formula  symmetry  system  theory  HSE06 electron effective mass along the lightest direction without SOC [mₑ]  HSE06 electron effective mass along the heaviest direction without SOC [mₑ]  assured HSE06 electron DOS effective mass without spin-orbit coupling [mₑ]  Fermi-surface complexity factor for electrons from the HSE06 hybrid functional neglecting spin-orbit interaction  assured electron Fermi-surface complexity factor Nv*K* from non-SOC HSE06  minimum vertical CB1–CB2 splitting near the conduction band edge (HSE06, no SOC) [eV]
Bi3SbO7  P-1  carriers: electrons  hybrid DFT (HSE06)  0.54  1.50  1.33  2.1  2.1  0.37